Simulation summary

Q: What does r2SCAN give for Al5Pd4Co (#123)?
A: The bulk modulus K is 171 GPa.

Q: What does AM05 give for Mo on the Cd site in chalcopyrite cadmium tin arsenide (1 in 8) (remark: doubtful: it includes the strain energy of another functional's geometry)?
A: The ΔE_sub is 2.12 eV.

Task: estimate the HSE06 result for VMoTa4C6 (110) (#12) (8.8 Å film).
Answer: DOS near E_F (about ±0.2 eV) 0.341 states/eV per atom

Task: estimate the HSE06 result for Ba4SbBr5 (110) (#12) (14.2 Å film).
Answer: E_surf 0.31 J m-2

Q: What does PBEsol give for the (110) surface of Pt5Ni4Cu (P4/mmm) (3.8 Å film)?
A: The E_surf is 2.41 J m-2.

Task: estimate the PET-OMat-S (machine-learned potential) result for Ni2SrBa3O8 (#38).
Answer: volume per atom 15.0 A^3/atom

Task: estimate the HSE06 result for MgCu2SnTe4 (P-42m).
Answer: second-order elastic constant C44 26.15 GPa and Poisson's ratio from the Hill-averaged bulk and shear moduli 0.309

Q: What does PBEsol give for Cu2CoRu (110) (#123) (8.8 Å film)?
A: The avg. NN distance r_NN is 2.439 Å, the slab thickness between the outermost nuclei is 7.057 Å and the shortest interatomic distance is 2.348 Å.